{"compound": "Al4NiPt4Ru3", "space_group": "Cm", "system": "substitutional Cu impurity at the Pt site (next to 3 Al and 5 Ru), 1/12 substitution", "method": "PBEsol", "density of states within about 0.4 eV of the Fermi level [states/eV per atom]": 0.748}
{"compound": "Hf8B3C5", "space_group": "I4/mmm", "method": "MACE-MPA-0 (machine-learned potential)", "volume [Å³ per atom]": 13}
{"compound": "ZnCo6Ti5", "space_group": "Immm", "system": "(0 0 1) surface, 12.4 Å thick film", "method": "PBEsol", "mean distance to the nearest neighbour [Å]": 2.439, "distance between the film's outermost nuclei [Å]": 10.57, "shortest distance between two atoms [Å]": 2.314}
{"compound": "stannite HgCu2SiTe4", "space_group": "I-42m", "system": "substitutional Zn impurity at the Si site, 1/4 substitution", "method": "MACE-MPA-0 (machine-learned potential)", "substitution energy [eV]": -0.3}
{"compound": "stibnite Sb2S3", "system": "sheet, 1 layer thick", "method": "r2SCAN+rVV10", "ionization potential [eV]": 5.6}
{"compound": "AlIn3Ag4Sr2", "space_group": "P-4m2", "system": "neutral missing In atom (4-fold site), 30-atom supercell, referenced to the pure elements", "method": "SevenNet-l3i5 (machine-learned potential)", "formation energy [eV]": 1.0}
{"compound": "VTiO4", "space_group": "Imm2", "system": "(0 1 0) surface, 5.6 Å thick film", "method": "HSEsol", "largest spin moment on one atom [μB]": 0.845}
{"compound": "CaMgY2", "system": "(110) film, about 8 Å thick (on the ordered crystal's own axes), with Sr for the outermost Ca", "method": "PBEsol", "density of states within about 0.2 eV of the Fermi level [states/eV per atom]": 1.608}
{"compound": "cubic BiRb3", "system": "(1 1 0) surface, 9.5 Å thick film", "method": "HISS+SOC", "remark": "doubtful: it includes the strain energy of another functional's geometry", "surface energy [J/m²]": 0.2}
{"compound": "ScTe2", "space_group": "C2/m", "system": "substitutional Ti impurity at the Sc site, 1/10 substitution", "method": "r2SCAN+SOC", "remark": "doubtful: it includes the strain energy of another functional's geometry", "substitution energy [eV]": 1.3}
{"compound": "Ru3SrBa2O9", "space_group": "R-3m", "method": "LDA", "remark": "doubtful: it includes the strain energy of another functional's geometry", "formation energy [eV per atom]": -2.4}
{"compound": "NiAs-type MgTe", "system": "(11-20) surface, 10.5 Å thick film", "method": "HSE06", "ionization potential [eV]": 5.8}
{"compound": "NiSe", "space_group": "P63/m", "method": "HSE06", "theoretical band gap [eV]": 0.0}
{"compound": "Ta2CrFe3", "space_group": "R-3m", "system": "Mn substituting for Cr, 1 in 4", "method": "AM05", "density of states within about 0.4 eV of the Fermi level [states/eV per atom]": 1.342, "spin polarisation near the Fermi level [%]": -7.17, "net spin moment of the cell [μB]": 3.159, "largest spin moment on one atom [μB]": 0.366}
{"compound": "SnSi6", "space_group": "C2/m", "system": "neutral missing Si atom (site 6 of 6), 42-atom supercell, Sn-rich conditions", "method": "PET-OMAD-S (machine-learned potential)", "formation energy [eV]": 1.6}
{"compound": "Au2Sr3Ge2", "space_group": "C2/m", "system": "(0 0 1) surface, 14.5 Å thick film", "method": "PBEsol", "density of states within about 0.2 eV of the Fermi level [states/eV per atom]": 0.839}